Simulation summary

formula  case  functional  result
aqueous [ReO3(C2H4O2)(OH)]  distorted trigonal bipyramidal, singlet, ligand bound by 1 carboxyl O, protonated at carboxyl O; ligand, in any protonation state: acetate  ωB97M-V/SMD//B3LYP-D4 with no outer waters  HOMO energy -11.100 eV; E_LUMO (possibly a diffuse state) -0.455 eV; implicit solvation energy -77.5 kJ/mol; molecular electric dipole moment 8.50 D
[Ce(C2H4O7P2)(H2O)4]- in aqueous media  roughly pentagonal bipyramidal, doublet, ligand bound by 3 phosphoryl O, protonated at alcohol O; ligand, in any protonation state: 1-hydroxyethane-1,1-diphosphonate  ωB97M-V/SMD//B3LYP-D4 with no outer waters  HOMO energy -8.583 eV; E_LUMO (possibly a diffuse state) 0.448 eV; implicit solvation energy -682.3 kJ/mol; electric dipole moment μ (centre-of-mass origin) 32.48 D
aqueous [Pd(HSO4)(H2O)3]⁺  square planar, singlet, ligand bound by 1 sulfuryl O, protonated at sulfuryl O; ligand, in any protonation state: sulfate  ωB97M-V/SMD//B3LYP-D4 with no outer waters  HOMO energy -10.830 eV; E_LUMO (possibly a diffuse state) -1.076 eV; implicit solvation energy -416.9 kJ/mol; electric dipole moment μ (centre-of-mass origin) 18.80 D